First-principles data

When one CH$_{4}$ molecule on free-standing graphene with a 10-atom vacancy cluster (two fused rings) edged by 8 C-H groups (one H per rim carbon) (TS geometry for crossing the membrane) is calculated with r2SCAN+rVV10, the average in-plane outward relaxation of the nearest H atoms away from the guest is 0.14 angstrom and the average in-plane outward relaxation of the nearest C atoms away from the guest is 0.08 angstrom.
We ran HSE06 ΔSCF on r2SCAN+rVV10 geometries on a surface Hf atom (bonded to 5 F and O, and to N of the adsorbate; 1.7 Å below the adsorbate-free surface's top heavy atom) beside intact adsorbed N2H4 on a-HfO$_{2}$ (6.7 F/nm²) (adsorbate coverage of 0.84 per nm²) (remark: its lab check passed, but had no case like this; one small patch, and a learned potential made the glass; the surface is metastable, as it has a lower form; its calibration, in a metal, may not carry over; a bond of the surface opens; less sure for a transition metal in a compound) and found that its Hf 4f7/2 BE (vs. E$_{vac}$ of the adsorbate-free surface, one-point calibration to experiment) is 23.29 eV.